{"formula": "TiCrS4", "sg": "P2/m, #10", "case": "freestanding sheet, 2-layer", "xc": "rev-vdW-DF2", "mean nearest-neighbor separation [Å]": 2.355, "thickness excluding van der Waals radii [Å]": 8.532, "average interlayer spacing [Å]": 5.631}
{"formula": "TiSSe", "case": "neutral v_{Ti} center in a sheet, 36-atom supercell, referenced to the pure elements", "xc": "PET-OMat-S (machine-learned potential)", "energy of formation [eV]": 5.66}
{"formula": "MoPtS3Se", "sg": "Pm", "case": "sheet, 3 layers", "xc": "rVV10", "remark": "doubtful: the gap is so narrow that the bands may be crossed or inverted", "theoretical band gap [eV]": 0.03}
{"formula": "SnGeSi14", "sg": "Cm, #8", "xc": "GLLB-SC", "remark": "doubtful", "electron effective mass [m_0]": 0.27}